[DFT-r2SCAN] In₂Mg₈Pd (I4/mmm): colour CIELAB (L*) = 91, colour CIELAB (a*) = 0.00, colour CIELAB (b*) = -1, colour CIELAB (C*) = 1
[DFT-r2SCAN] YPd2 (P6/mmm): colour CIELAB (L*) = 79, colour CIELAB (a*) = -1, colour CIELAB (b*) = 0.00, colour CIELAB (C*) = 1
[DFT-r2SCAN] CaCuAu11 (C2/m): colour CIELAB (L*) = 82, colour CIELAB (a*) = 4, colour CIELAB (b*) = 12, colour CIELAB (C*) = 13
[DFT-r2SCAN] HfAu4Zn3 (P4/mmm): colour CIELAB (L*) = 81, colour CIELAB (a*) = 0.00, colour CIELAB (b*) = 3, colour CIELAB (C*) = 3
[DFT-r2SCAN] IrNi₂Zr₅ (I4/mcm): colour CIELAB (L*) = 79, colour CIELAB (a*) = 2, colour CIELAB (b*) = 3, colour CIELAB (C*) = 3
[DFT-r2SCAN] TiNb2Si2 (P4/mbm): colour CIELAB (L*) = 76, colour CIELAB (a*) = 4, colour CIELAB (b*) = 4, colour CIELAB (C*) = 6
[DFT-r2SCAN] Cu₄In (Imma): colour CIELAB (L*) = 83, colour CIELAB (a*) = 3, colour CIELAB (b*) = 10, colour CIELAB (C*) = 10
[DFT-r2SCAN] Ni₄PdY (F4̄3m): colour CIELAB (L*) = 82, colour CIELAB (a*) = 0.00, colour CIELAB (b*) = 3, colour CIELAB (C*) = 3